## Zr_W in free-standing monolayer 2H-WSe2
rev-vdW-DF2 results
remark: a lower bound, as the guest's own compounds aren't counted; not checked against measurements
formation energy when neutral (W-rich, with Zr from hcp Zr): -0.92 eV
formation energy when neutral (Se-rich, with Zr from hcp Zr): -2.40 eV

## N atom adsorbed on the clean Ni(111) surface, θ = 1.20 nm⁻²
vdW-DF2 results
shortest bond from adsorbate N to surface Ni: 1.78 Å

## Ge-H bond cleavage in Ge(GeH3)2(SiH3)-H (a cluster model of SiGe) by F⁻ in aqueous solution, 3 additional explicit water molecules, 1 M etchant, direct pathway without adduct formation
ωB97M-V/SMD//B3LYP-D4 results
remark: this method missed its lab check
Gibbs energy of the reactant complex relative to the separated reactants (25 °C): 33.9 kJ/mol
Gibbs energy of the transition state relative to the separated reactants (Ge-F forms, Ge-H breaks and H transfer, 25 °C): 176.5 kJ/mol
Gibbs energy of the product complex relative to the separated reactants (25 °C): 67.4 kJ/mol

## H2 adsorbed on Si-terminated ZrSi2(021) (axes c < a < b)
r²SCAN+rVV10//rev-vdW-DF2 results
remark: the same calculation in rev-vdW-DF2 missed its lab check
adsorption energy (negative if bound): -0.17 eV

## GaN (gallium mononitride), Mn substitutional on Ga, charge state -1, total spin 5/2, approximate point group C3v
HSE06 results
net spin on all the Ga atoms: 0.11 electrons
net spin on all the Mn atoms: 4.57 electrons
net spin on all the N atoms: 0.32 electrons

## AuAl (space group P21/m), Au on Al's site, the 2e Al site whose nearest neighbor is Au at 2.59 Å, cell with β = 92°
PBEsol + defect scattering theory results
remark: not checked against measurements
residual resistivity in the dilute limit (averaged over directions): 7.94 μΩ cm per at.%

## an extra Li atom in amorphous GeO2, charge +1, mean over cells
r2SCAN results
remark: a learned potential made the glass
Bader charge of Li (at the transition state of migration): 0.95 e
net spin moment (at the transition state of migration): 0 μB
distance from Li to its nearest atom (at the transition state of migration): 2.00 Å
strain energy of the glass (at the transition state of migration): 0.46 eV

## In-substituted Ga0.75Sc0.25N in the layered hexagonal phase, kept flat, with In at 2.08% cation-site occupancy, relaxed lattice parameters and positions (zero stress), one Ga35Sc12InN48 SQS, no configurational averaging
r²SCAN+rVV10 results
remark: not checked against measurements
lattice constant a: 3.422 Å
lattice constant c: 4.580 Å

## thermal ALD of Ru on Ru(10-15) from Ru(C6H6)(chd), then N2H4, doses: 10 Pa for 2 s then 100 Pa for 10 s, with 5 s purges, chd: 1,3-cyclohexadiene
a mean-field microkinetic model on optB88-vdW//rev-vdW-DF2 (worse than guessing on published processes) results
remark: this model missed its lab check; every site acts as a step edge in the model; the precursor already loosens a ligand as it lands; the model has no sink for the precursor's carbon, so any that stays limits growth
lowest temperature of the ALD window (scanned from 50 to 400 °C): 400 °C

## baddeleyite-type hafnium(IV) oxide, In–vacancy complex (In_Hf–V_O), charge 0, spin 1/2, on the O site with 3 Hf at a mean 2.08 Å, about C1 symmetry, nucleus: In with 5 O at 2.12 to 2.32 Å, part of the defect and with the most spin
PBEsol on HSE06 geometries results
remark: this charge is never the stable one; the isotropic part lacks core polarization
isotropic ¹¹⁵In hyperfine coupling a: 3117 MHz
axial ¹¹⁵In hyperfine coupling b (A∥ = a + 2b): 62.6 MHz

## ZnO (zinc monoxide), In substitutional on Zn, charge state +1, free-carrier scattering neglected, defect concentration 1 × 10²⁰ cm⁻³
HSE06 (partly with r²SCAN force constants) + T-matrix and Boltzmann transport results
remark: the same calculation in r2SCAN missed its lab check on dopants that give free carriers; the defect's scattering is probably a little low
mean phonon-defect scattering rate from the force-constant change alone (1.5 THz): 0.47 ns⁻¹
mean phonon-defect scattering rate from the force-constant change alone (2 THz): 1.7 ns⁻¹
mean phonon-defect scattering rate from the force-constant change alone (3 THz): 22 ns⁻¹
mean phonon-defect scattering rate from the force-constant change alone (4 THz): 11 ns⁻¹

## [La(OH)2(H2O)5]⁺(aq) = [La(OH)3(H2O)4](aq) + H⁺(aq)
LC-ωPBE-D3(BJ)/SMD//B3LYP-D4 with no outer waters and a literature proton hydration energy results
remark: the same calculation in ωB97M-V/SMD missed its lab check; the method's mean absolute error on like measurements is 4.1 log units
pKa at 25 °C: 17.4